Simulation summary

amorphous GeSe2, reaction Ge-Se + HCl → Ge-Cl + H-Se of one molecule with one Ge-Se bond, at one 2.35 Å bond picked as typical, with the attacked Ge bonded to 4 Se, and the leaving Se to 2 Ge at an angle of 107° to the bond, with the molecule beside it, before it reacts by r2SCAN+rVV10 (remark: a learned potential made the glass) → q_Bader(attacked Ge) 0.98 e, partial charge (Bader) on the leaving Se -0.46 e, AIM charge on the chlorine atom from the reactant molecule -0.39 e, AIM charge on the hydrogen atom being transferred 0.32 e